non-crystalline Hf16.67Si16.67O66.67 (at.%), hafnium-site tungsten (WHf)
functional: HSE06
remark: this method failed its lab check; a learned potential made the glass
standard deviation over sites of the transition level above valence band (+2/+1): 0.27 eV
standard deviation over sites of the transition level above valence band (+1/0): 0.17 eV
standard deviation over sites of the transition level above valence band (0/-1): 0.19 eV